Calculated properties

- ordered Hf0.5Zr0.5O2 (Pc), Ga_Hf-Ta_Hf pair, polar orthorhombic phase, Hf and Zr in alternate (001) planes, charge +1, spin 1/2, about C1 symmetry, nucleus: Zr with 7 O at 2.01 to 2.35 Å, 2.35 Å from the atom with the most spin: HSE06 (remark: a lower, rearranged state exists) quadrupolar coupling constant of ⁹¹Zr -46.7 MHz, EFG asymmetry parameter η 0.46, net spin within the atom's Voronoi cell -0.008 electrons, N_s↑ − N_s↓ in the atom's PAW sphere -0.001 electrons, N_d↑ − N_d↓ in the atom's PAW sphere -0.006 electrons
- MgO (Fm-3m), F on O's site next to Ti on Mg's site, charge 0, spin 3/2, about Cs symmetry, nucleus: O with 6 Mg at 2.10 to 2.13 Å, 3.58 Å from the atom with the most spin, mean of 2 alike: HSE06 ¹⁷O HFC principal value A_ii (lowest in magnitude) -3.92 MHz, ¹⁷O principal hyperfine coupling constant (middle by magnitude) -3.96 MHz, ¹⁷O principal hyperfine coupling constant (largest in magnitude) -5.34 MHz, core contribution to the ¹⁷O Fermi contact term 0.13 MHz
- gaseous SiMe3Et, name: ethyltrimethylsilane: binary-encounter-Bethe (BEB) theory on Hartree-Fock orbitals with an ωB97M-V threshold (remark: this method missed its lab check) maximum total electron ionization cross section σ_max 17.6 Å²
- (0001)-oriented wurtzite Al0.67Sc0.33N between shorted (110)-oriented molybdenum electrodes, 8 cation planes thick, ordered alloy with zigzag chains of the rarer cation, bcc Mo strained to fit the film, single domain, with 1/3 F added for each outermost cation at its top interface, polarized toward the top interface, at the interface that the polarization points toward: r2SCAN+rVV10 (remark: not checked against measurements) maximum protrusion of film nitrogen beyond the film's outermost cations -0.35 Å
- the aqueous cleavage of the Si-C bond of SiF3-CH2SiH3 (a cluster model of SiC or SiCO) by water (helped by ethylenediamine), 3 further explicit waters, etchant at 1 mol/L, associative path: ωB97M-V/SMD//B3LYP-D4 (remark: this method missed its lab check) Gibbs free energy of the reactant complex relative to the separated reactants at 25 °C 26.8 kJ/mol, free energy of TS1 (Si–O formation with H transfer) relative to the isolated reactants at 25 °C 30.5 kJ/mol, G(first intermediate, adduct) − G(separated reactants) at 25 °C -29.9 kJ/mol, free energy of the second transition state (Si–O bond formation and hydrogen transfer) with respect to the isolated reactants at 25 °C 11.6 kJ/mol, relative free energy at 25 °C of the adduct formed as the second intermediate, with the sum of the isolated reactants set to zero 2.5 kJ/mol, G_rel(TS3) referenced to separated reactants, Si-C bond cleavage plus H transfer, 25 °C 104.6 kJ/mol
- N replacing O near the interface of an amorphous Al2O3 layer on amorphous InGa3Zn2O8, 1.2 Å from interface 1 in a-Al2O3, coordinated by 2 Al and 1 Ga: HSE06 (remark: one site in one model; a metastable level; includes a wider rearrangement of the stack; not converged with the cell's size; this method missed its lab check; includes rebonding) total mass-weighted displacement, +3/+2 11.0 amu^½ Å
- the gas-phase silylation Cu(dmap)2 + SiH2Cl2 → Cu(SiHCl2)(dmap) + Hdmap, Hdmap: 1-dimethylamino-2-propanol, dmap: 1-dimethylamino-2-propoxide: ωB97M-V//ωB97X-D3(BJ) (remark: not checked against measurements) doublet-path TS enthalpy at 298 K, elementary step 2 of 2, from separated reactants 47.4 kJ/mol
- ZnO, As_O defect, spin state with total moment 0 μB for defect charge +3 and 1 μB for defect charge +2: HSE06 (remark: it has rearranged away from the named sites; the same atoms are lower as another defect; a lower electronic state was found; one charge is never the lowest (negative U); one vibration describes it poorly; from an extrapolated curve; such barriers missed their lab check, and real ones can be far lower) classical activation energy for electron capture at charge +3, from the CC diagram 0.17 eV, Marcus barrier height for electron trapping at the defect with charge +3 0.05 eV, hole capture barrier from Marcus theory (initial charge state +2) 0.04 eV